Calculations on a Ga atom (with a share of the trapped electrons; neighbours O at 1.87, 1.95 and 1.97 Å; nearest metal In at 2.65 Å; 1.81 Å from the defect) at an O vacancy holding one H (charge -1; as H on metal; the missing O was bonded to 2 In and 1 Ga; nearest metals In at 1.6 Å, Ga at 1.8 Å, In at 2.2 Å, In at 3.5 Å and In at 3.5 Å) in amorphous In-Ga oxide (In:Ga = 2:1) with r2SCAN (remark: not checked against measurements; a learned potential made the glass; it may ionize in a larger cell; metals trap two of the electrons, and in HSE06 such forms are almost never as stable as charge +1; without the cell's charged background, about 0.2 eV higher per unit of positive charge; with the core hole its sign may differ) yield an initial-state Ga 1s binding energy relative to the average for gallium in the defect-free film of 0.13 eV and a ΔE_B(Ga 1s, initial state) with respect to the same site in the defect-free cell of 0.11 eV. Calculations on a Ga atom (neighbours O at 1.82, 1.84, 1.85 and 1.85 Å; nearest metal Ga at 2.94 Å; 2.8 Å from the defect) at interstitial H (charge +1; as a hydroxyl; nearest metals Ga at 2.4 Å, Zn at 2.7 Å, Ga at 2.8 Å, Zn at 2.8 Å and Ga at 3.4 Å) in amorphous Ga-Zn oxide (Ga:Zn = 1:1) with r2SCAN (remark: not checked against measurements; a learned potential made the glass; without the cell's charged background, about 0.2 eV higher per unit of positive charge; with the core hole its sign may differ) yield an initial-state Ga 1s binding energy relative to the average for gallium in the defect-free film of 0.27 eV and a ΔE_B(Ga 1s, initial state) with respect to the same site in the defect-free cell of 0.55 eV. With r2SCAN, we obtain for a Ga atom (bonded to 5 O; 3.70 Å from the defect) at an O vacancy holding one H (charge +1; as H on metal; the missing O was bonded to 3 Ga; nearest metals Ga at 1.9 Å, Ga at 2.1 Å, Ga at 2.4 Å, Ga at 3.4 Å and Ga at 3.6 Å) in amorphous indium gallium oxide with an atomic In:Ga ratio of 1:5 (remark: not checked against measurements; a learned potential made the glass; includes a lasting rearrangement of the glass; without the cell's charged background, about 0.2 eV higher per unit of positive charge; with the core hole its sign may differ) an initial-state Ga 1s binding energy relative to the average for gallium in the defect-free film of 0.46 eV and a ΔE_B(Ga 1s, initial state) with respect to the same site in the defect-free cell of 0.04 eV. Calculations on a Ga atom (bonded to 4 O; 3.54 Å from the defect) at interstitial H (charge -1; as a hydroxyl; nearest metals Ga at 2.5 Å, Ga at 2.6 Å, In at 2.9 Å, In at 3.1 Å and Ga at 3.3 Å) in amorphous indium gallium oxide with an atomic In:Ga ratio of 1:2 with r2SCAN (remark: not checked against measurements; a learned potential made the glass; it may ionize in a larger cell; metals trap two of the electrons, and in HSE06 such forms are almost never as stable as charge +1; without the cell's charged background, about 0.2 eV higher per unit of positive charge; with the core hole its sign may differ) yield an initial-state Ga 1s binding energy relative to the average for gallium in the defect-free film of -0.11 eV and a ΔE_B(Ga 1s, initial state) with respect to the same site in the defect-free cell of 0.10 eV.